Computed values

Na3TiCo2O6 (space group C2/m); GGA-PBEsol (remark: doubtful: the cell and its end members may not have kept one structure); mixing energy relative to NaCoO2 and NaTiO2 in the R-3m structure: 5.098 meV atom⁻¹